First-principles data

PBEsol predicts that Si2GeC (space group Cm) (+2% uniaxial strain along [010]) has a near-Fermi-level density of states (DOS, window half-width ≈ 0.2 eV) of 0.170 states/eV per atom, an elastic strain energy of 2.050 meV atom⁻¹ and a stress along the uniaxial loading direction (positive for tension) of 2.317 GPa.
LAK predicts that RuCo3 (space group R-3m) has a near-Fermi-level density of states (DOS, window half-width ≈ 0.2 eV) of 0.685 states/eV per atom, an average v_F of 4.487 10⁵ m/s, a spin polarisation near the Fermi level of -26.48 % and a maximum atom-resolved spin moment of 1.989 μ_B.
rev-vdW-DF2 predicts that TiSeTe (space group P-6m2) (-1.5% biaxial strain in the (0001) plane) has a near-Fermi-level density of states (DOS, window half-width ≈ 0.2 eV) of 0.651 states/eV per atom, an elastic strain energy of 3.506 meV atom⁻¹ and an average of the two in-plane principal stresses (tension taken as positive) of -1.414 GPa.
PBEsol gives HfNb4C2N3 (space group R-3m) a near-Fermi-level density of states (DOS, window half-width ≈ 0.2 eV) of 0.410 states/eV per atom.